When the reaction Mo(NH2)(OH)* + H* → Mo(NH2)* + H2O* on β-Mo2N(001) is calculated with non-spin-polarized r2SCAN+rVV10//rev-vdW-DF2 in VASP (remark: the same calculation in rev-vdW-DF2 missed its lab check; these minima needn't be the lowest), the forward barrier height from the neighboring reactant-side minimum to the saddle point is 1.429 eV and the E_a,rev from the local minimum directly following the TS is 0.572 eV.

We ran DFT (PBEsol) on O at the coincidence interface of Cu(111) with O-terminated α-quartz SiO2(0001) (one solute atom per 0.66 nm², matched at 4:1 surface cells, rotated by 0°, SiO2 strained by 2.8% and 2.8%) (remark: the same calculation in r2SCAN missed its lab check; an idealized interface, with no sites tried inside the SiO2; the conductor would break within itself first; the bare oxygen-rich face may have a lower form) and found that its Rice-Wang embrittlement energy per solute atom, signed negative for embrittlers and positive for cohesion enhancers, solute ending up on the Cu fracture surface is -1.31 eV.